Calculated properties

When the complex formed by substitutional arsenic on the nitrogen site and substitutional manganese on the gallium site in wurtzite gallium mononitride (charge +2, spin 1, about C3v symmetry, nucleus: Ga with 4 N at 1.93 to 1.95 Å, 5.82 Å from the atom with the most spin, mean of 6 alike) is calculated with HSE06, the ⁶⁹Ga quadrupole coupling constant is -6.71 MHz, the EFG asymmetry parameter η is 0.22 and the net spin within the atom's Voronoi cell is 0.000 electrons.
We ran ωB97M-V/C-PCM//B3LYP-D4 on aqueous silicon–silicon bond oxidation in the Si(OH)3–SiH(SiH3)2 cluster model of Si with peracetic acid as the oxidizer (1 M etchant, +3 explicit H2O, multi-step oxidation) (remark: this method missed its lab check) and found that its free energy of the pre-reaction complex with respect to the isolated reactants at 25 °C is 20.3 kJ/mol, its Gibbs free energy of the first transition state (Si-O bond formation and H transfer) relative to the separated reactants at 25 °C is 72.9 kJ/mol, its free energy of intermediate 1 (adduct) at 25 °C with respect to the separated reactants is 63.9 kJ/mol, its second-intermediate free energy referenced to the free reactants (adduct, 25 °C) is 48.2 kJ/mol, its TS3 ΔG relative to infinitely separated reactants, Si-O bond formation, Si-Si bond cleavage, O-O bond cleavage and H transfer, 25 °C is 76.3 kJ/mol and its relative Gibbs energy of the post-reaction complex (25 °C, separated reactants as zero) is -518.4 kJ/mol.
We ran LAK on r2SCAN geometries on a Ga atom (bonded to 4 O; 2.97 Å from the defect) at interstitial H (charge -1; as a hydroxyl; nearest metals Zn at 2.4 Å, Zn at 2.5 Å, Ga at 2.5 Å, In at 2.8 Å and Ga at 3.0 Å) in amorphous oxide with a metal composition of In:Ga:Zn = 2:1:3 (remark: such values missed their lab check; a learned potential made the glass; metals trap two of the electrons, and in HSE06 such forms are almost never as stable as charge +1; includes a lasting rearrangement of the glass) and found that its ⁷¹Ga quadrupolar coupling constant C_Q is 13.9 MHz.
We ran transition-state theory on r2SCAN+rVV10 on the etch step (*Ge)2(*SiH)Ge• + NF3(g) → (*Ge)2(*SiH)GeF + NF2(g) (the dangling bond taking F from NF3) on hydrogen-passivated Si0.5Ge0.5(100)-2×1 surface with a single H bonded to every dimer atom (simulation cell of 1.22 nm²) (remark: this method missed its lab check on barriers; one random arrangement of the alloy; semilocal DFT tends to lower or remove radicals' barriers) and found that its log10 of the forward rate per vacant site (s⁻¹) from the gas at a reactant partial pressure of 1 Torr and 25 °C is 2.7, its log10 of the forward rate per vacant site (s⁻¹) from the gas at a reactant partial pressure of 1 Torr and 250 °C is 3.0, its log10 of the forward rate per vacant site (s⁻¹) from the gas at a reactant partial pressure of 1 Torr and 600 °C is 3.3, its log₁₀ of the surface reaction rate constant k (s⁻¹) from the adsorbed state at 25 °C is 10.7 and its log₁₀ of the surface reaction rate constant k (s⁻¹) from the adsorbed state at 250 °C is 11.7.
When an O atom (bonded to 1 In, 1 Ga and 2 Zn; 3.24 Å from the defect) at interstitial H (charge -1; as H on metal; nearest metals In at 1.8 Å, Zn at 1.9 Å, Ga at 2.7 Å, Zn at 2.8 Å and In at 3.6 Å) in amorphous In-Ga-Zn oxide (In:Ga:Zn = 2:1:2) is calculated with r2SCAN (remark: not checked against measurements; a learned potential made the glass; usually not the lowest form at this charge; includes a lasting rearrangement of the glass; without the cell's charged background, about 0.2 eV higher per unit of positive charge; with the core hole its sign may differ), the ΔEB(O 1s, initial state) with respect to the pristine-film O average is 0.18 eV and the initial-state O 1s core-level binding energy shift relative to the same atom in the defect-free structure is 0.12 eV.
We ran PBEsol on HSE06 geometries on the complex formed by substitutional magnesium on the silicon site and substitutional sulfur on the oxygen site in quartz (silicon(IV) oxide) (space group P3221, trigonal) (+1 charge state, S = 1/2, symmetry close to C1) (remark: this charge is never the stable one) and found that its integrated spin density summed over all Mg sites is 0.00 electrons, its integrated spin density summed over all O sites is 0.37 electrons, its integrated spin density summed over all S sites is 0.61 electrons and its integrated spin density summed over all Si sites is 0.02 electrons.
When the reaction Pt(MeCp)Me3 → Pt(MeCp)Me2* + Me* (dissociative adsorption) on bare Al(111) (1.10 nm² cell) is calculated with RPBE//r2SCAN+rVV10 (remark: r2SCAN+rVV10 missed its lab check on barriers; a barrierless path may exist; a higher saddle may lie on the way; a lower path may exist), the activation energy from the adsorbed state is 0.15 eV, the transition state energy with respect to the isolated reactants is 0.65 eV and the ΔE‡_overall, largest rise from any state to a subsequent one is 0.65 eV.
When an F atom (bonded to 2 Hf of the surface) of reacted WF6 (split into F5H2NW (with NH2 from the slab, on Hf and O) and F (on Hf)) on aminated monoclinic HfO2(001), with 3.8 bridging NH2 and 3.8 bridging OH per nm² (coverage 0.95 per nm²) is calculated with r2SCAN ΔSCF on r2SCAN+rVV10 geometries (remark: its lab check passed, but had no case like this; the surface is metastable, as it has a lower form; other products may be lower), the binding energy Eb of the fluorine 1s level with respect to the vacuum level of the surface without adsorbates (calibrated to one measured line) is 689.27 eV.
We ran HSE06 on substitutional platinum on the indium site in cubic indium monophosphide (space group F-43m, cubic) (lowest-energy configuration for each charge state) (remark: the spin is unsure) and found that its CTL (+1/0) referenced to the valence band edge, cell volume changed hydrostatically by -1.5% is 0.280 eV, its CTL (+1/0) referenced to the valence band edge, cell volume changed hydrostatically by +1.5% is 0.287 eV, its charge transition level ε(+1/0) relative to the VBM at -2% biaxial strain in the (001) plane, most favorable defect orientation is 0.281 eV, its charge transition level ε(+1/0) relative to the VBM at +2% biaxial strain in the (001) plane, most favorable defect orientation is 0.291 eV, its (+1/0) charge transition level above the VBM at -1% strain under uniaxial stress along [110], most favorable defect orientation is 0.261 eV and its (+1/0) charge transition level above the VBM at +1% strain under uniaxial stress along [110], most favorable defect orientation is 0.285 eV.
When an In atom (bonded to 4 O at 2.11 to 2.21 Å; 2.6 Å from the defect's centre; 0.4 Å into the amorphous Al2O3 from the interface) at an O vacancy with added 2 F (charge 0; 2.3 Å into the amorphous Al2O3 from the interface) in a stack of Al2O3 on InGaZnO4 (both amorphous) is calculated with PBEsol ΔSCF on HSE06 geometries (remark: atoms' shifts narrowly missed their lab check; one small model of the interface), the ΔEB(In 3d) relative to the same atom in the defect-free system is 0.46 eV, the initial-state In 3d binding energy shift relative to the same atom in the defect-free structure is 0.53 eV and the final-state contribution to the In 3d core-level shift relative to the same atom without the defect is -0.07 eV.
We ran HSE06 on a missing arsenic atom near the interface of In0.5Al0.5As coherently grown on In0.5Ga0.5As(001) (d_int = 5.1 Å in In0.5Al0.5As (interface #1), 1NN shell: 2 Al, 2 In) (remark: one site in one model; this method missed its lab check) and found that its isotropic Al-27 hyperfine coupling constant of the atom with the largest spin density, charge state -2 is 273.5 MHz.
We ran HSE06 on r2SCAN geometries on an O atom (bonded to 2 In and 1 Ga; 3.24 Å from the defect) at an O vacancy holding one H (charge -1; as H on metal; the missing O was bonded to 2 In and 2 Ga; nearest metals In at 1.6 Å, In at 2.1 Å, Ga at 2.2 Å, Ga at 2.3 Å and Zn at 3.4 Å) in amorphous oxide with a metal composition of In:Ga:Zn = 2:3:1 (remark: such values missed their lab check; a learned potential made the glass; metals trap two of the electrons, and in HSE06 such forms are almost never as stable as charge +1) and found that its electric quadrupole coupling constant C_Q of the O-17 nucleus is 6.98 MHz.
When a Cl atom (bonded to Ge, and to Ru of the surface) of intact adsorbed GeCl4 on Ru(0001), with a quarter layer of O in hcp hollows (2×2) (coverage 0.99 per nm²) is calculated with r2SCAN on r2SCAN+rVV10 geometries (remark: at best metastable, as a reacted form is lower), the ground-state Bader charge of Cl is -0.48 e, the Bader atomic charge q(Cl) in the core-hole final state, hole charge counted is 0.01 e and the number of electrons gained by the adsorbate on core-hole formation from Bader analysis, which overestimates the charge transfer is 0.75.
When interstitial boron (B_i) diffusion in zircon (ZrSiO4) (path: the lowest for long-range travel, charge -1) is calculated with r2SCAN (remark: a rival form or path lies close; not checked against measurements), the migration volume (positive if pressure raises the barrier) is -3.8 Å³, the strain derivative of the migration barrier for biaxial strain in the (001) plane (tensile positive) is 64 meV/%, the smallest signed change in migration barrier per unit tensile strain over all orientations, uniaxial stress along [100] is 7 meV/% and the maximum strain derivative of the migration barrier over orientations, uniaxial stress along [100] (tensile strain positive) is 54 meV/%.
When a C atom (in C2H3O; bonded to O and C, and to O of the surface) of reacted acetic acid (split into C2H3O (on O and Pt) and OH (on Pt)) on Pt(111), with a quarter layer of O in fcc hollows (2×2) (coverage 0.94 per nm²) is calculated with r2SCAN ΔSCF on r2SCAN+rVV10 geometries (remark: other products may be lower), the C 1s binding energy (referenced to the Fermi level, calibrated to one measured line) is 287.00 eV.
When Mg migration by the vacancy mechanism in IrAl (space group Pm-3m) (on Al's site, paired with a vacancy of Al) is calculated with RPBE on r2SCAN geometries (remark: not checked against measurements), the impurity–vacancy binding energy (positive if attractive) is -0.11 eV.
We ran PBEsol on the band of the Si-H stretch of SiH bonded to four Si (one mode per cell) at the reacting site before the step H* + H* → H2(g) (at an adatom and the nearest rest atom (Si-H and Ge-H)) on otherwise clean Si(111)-2×2 with adatoms (1.5 nm² cell) (remark: not checked against measurements) and found that its absolute IR intensity A per cell (E-field perpendicular to the surface) is 55 km/mol.
When gaseous MnCp(CO)2(OH2) (name: aquadicarbonyl(cyclopentadienyl)manganese) is calculated with ωB97M-V without VV10//ωB97X-D3(BJ) (remark: not checked against measurements), the static isotropic electronic polarizability α_iso is 17.1 Å³.
We ran PBE0-D3(BJ)//ωB97X-D3(BJ) on the product complex for the gas-phase ligand-exchange reaction SiF3CH3 + Al(CH3)3 → SiF2(CH3)2 + Al(CH3)2F (S = 0) (remark: not checked against measurements) and found that its enthalpy change from the free reactants at 298 K is -107.2 kJ/mol.
When AlSb (F-43m) with Si on 3.12% of the Al sites (5.4×10²⁰ cm⁻³) (periodic array of neutral dopants, at the undoped r2SCAN+rVV10 lattice, no spin-orbit coupling) is calculated with r2SCAN (remark: not checked against measurements; its carriers are neither clearly free nor bound), the Ec(L) − E_CBM in the undoped host is 0.229 eV and the height of the zone-center valley above the bottom of the conduction band in the pure host is 0.626 eV.
We ran r2SCAN on a Zn atom (bonded to 5 O; to 4 O without the defect; 2.56 Å from the defect) at interstitial H (charge -1; as a hydroxyl; nearest metals Zn at 2.6 Å, Ga at 2.6 Å, Zn at 2.7 Å, Zn at 2.8 Å and Ga at 2.9 Å) in amorphous gallium zinc oxide with an atomic Ga:Zn ratio of 1:1 (remark: such values missed their lab check; a learned potential made the glass; metals trap two of the electrons) and found that its ⁶⁷Zn C_Q is -21.8 MHz and its EFG asymmetry parameter η is 0.45.
We ran r2SCAN on an ordered alloy formed by replacing 1 out of every 16 W atoms with Ta in wolfram (space group Im-3m, cubic) (charge-neutral W15Ta cell with Pm-3m symmetry, uniaxial tensile loading along [100], all other stress components relaxed to zero) (remark: not checked against measurements; earlier instabilities weren't tested; too small to tell from the k-mesh's error) and found that its relative change in ideal tensile strength (ITS) compared with the undoped material is 1.2 %.
We ran DD-PBE0 on HSE06 geometries on substitutional copper on the boron site in zinc-blende boron nitride (q = +1, S = 3/2, approximately Td symmetry) and found that its integrated spin density summed over all B sites is 0.00 electrons, its integrated spin density summed over all Cu sites is 0.84 electrons and its integrated spin density summed over all N sites is 2.15 electrons.
We ran r2SCAN with HSE06 band edges on interstitial Ta in HfSiO4 (space group I41/amd) (remark: a lower state may be missing; an unsure finite-size correction; such peaks were too low in GaN) and found that its emission maximum assuming radiative hole capture by a center of charge +2 is 2.61 eV.